Computed values

| Formula | System | Functional | Remark | Relative contribution of the named vibration to the band [%] |
|---|---|---|---|---|
| a-SiO2 (4.1 OH/nm²) | band of the bend of OH bonded to Si (one mode per cell) at the reacting site after the step O-H* + O-Si(nPr)Cl2* → (O)2Si(nPr)Cl* + HCl (earlier: Si(nPr)Cl3 binds at O-H and loses Cl as HCl), in-plane cell area of 1.5 nm² | r2SCAN+rVV10 | one small patch, and a learned potential made the glass; the product may have lower forms | 79 |